freestanding Hf0.5Zr0.5O2 membrane with (001) faces and 4 cation layers, derived from the antipolar orthorhombic Pbca polymorph, orientation given in the axes of a 10.0 × 5.2 × 5.1 Å cell, Hf planes alternating with Zr planes, both faces clean | r2SCAN+rVV10 (remark: not checked against measurements; the k-mesh can miss a band edge) | electron affinity E_vac − E_C (bulk E_C, avg. of both faces): 2.87 eV
a free-standing (100) film of 6 cation layers cut from polar orthorhombic (Pca21) ZrO2, polar axis c, with 2 NH3 taken up on each face per 26 Å² cell | r2SCAN+rVV10 (remark: not checked against measurements; sensitive to the arrangement of H; the k-mesh can miss a band edge) | electron affinity E_vac − E_C (bulk E_C, avg. of both faces): -0.07 eV